| crystal | space group | case | method | remark | substitutional energy [eV] |
|---|---|---|---|---|---|
| ordered Sc5Sb1.5As1.5 | #189 | As-site Ga, 1/6 substitution | r2SCAN | - | 1.24 |
| ordered GaTe0.5S0.5 | - | Ga-site Ge (next to 1 Ga, 1 S and 2 Te) in a sheet, 1/16 substitution | r2SCAN+SOC | doubtful: it includes the strain energy of another functional's geometry | 1.65 |
| V5S8 | #12 | S-site Zn (site 2 of 3), 1/16 substitution | r2SCAN | doubtful: the cells may be in different spin or electronic states, so their differences needn't come from the stated change | 1.36 |
| LiNbO2 | P63/mmc | Ru substituting for Nb, 1 in 8 | r2SCAN+D3(BJ)-ATM | - | 5.47 |
| GeSi2 | #164 | Ge-site P (next to 4 Ge), 1/16 substitution | PET-MAD-S 1.6 (machine-learned potential) | - | 0.25 |
| L12 Pt3In | Pm-3m | Ta substituting for In, 1 in 8 | r2SCAN | - | -2.19 |
| Pt3Al | #127 | Al-site Pb, 1/8 substitution | PBEsol | - | 2.79 |
| Hf3InN | #63 | In-site Si, 1/6 substitution | PBEsol | - | -1.05 |
| Zr2AuAg | I4/mmm | Zn substituting for Ag, 1 in 8 | MACE-MPA-0 (machine-learned potential) | - | -0.42 |
| PtNi3Si5 | #156 | Si-site In (site 5 of 5), 1/20 substitution | r2SCAN | - | 1.48 |
| stannite Cu2ZnGeSe4 | I-42m | Te substituting for Cu, 1 in 10 | r2SCAN+rVV10 | - | 2.68 |
| Sc5GaN6 | Pmmm | C substituting for N (site 2 of 4), 1 in 24 | r2SCAN+D3(BJ)-ATM | - | 3.85 |
| CaLaPd5P2 | #123 | La-site Y, 1/4 substitution | PET-MAD-S 1.6 (machine-learned potential) | - | 0.14 |
| LaTiNbO6 | #5 | O-site S (site 2 of 6), 1/24 substitution | PBEsol | doubtful: the cells may differ in a second way, such as a distortion that only some of them made, so their differences needn't come from the stated change | 3.27 |
| Pb3Sn2S3Te2 | #8 | S-site Se (next to 5 Pb and 1 Sn), 1/9 substitution | r2SCAN+rVV10 | - | 0.09 |
| ordered Ta0.375Nb0.625P | #8 | P-site Bi (site 4 of 8), 1/16 substitution | MACE-MPA-0 (machine-learned potential) | - | 3.66 |